[LDA] MgZn3W4O16 (space group No. 3), neutral antisite Zn on the W sublattice (site 1 of 3), 24-site supercell: total spin moment per cell = 4 Bohr magnetons, maximum local spin moment = 0.871 Bohr magnetons
[LDA] Cd2GeSiP4 (space group I-4): average electron effective mass = 0.23 m₀
[r²SCAN] CdV2O6 (space group No. 38): ΔEf = -2.21 eV/atom
[HSE06] Ta2NbWC2 (space group P3m1), (11-20) surface, 4.6 Å film (remark: doubtful: it includes the strain energy of another functional's geometry): surface energy per unit area = 3.64 J/m^2